First-principles data

- CoPt (P-3m1): DFT (r2SCAN) maximum local moment m$_{max}$ 2.13 μ_B, magnetic polarization J 0.00 T, absolute spin polarisation at the Fermi level 0.00 %, ferromagnetic stabilization energy relative to the lowest competing magnetic order -11.6 meV per magnetic atom [expt.: CoPt (CuAuI type, P4/mmm): ordered moment 1.6 μB (for Co, atomically ordered); CoPt (L1_0, P4/mmm): saturation magnetisation 1.01 T]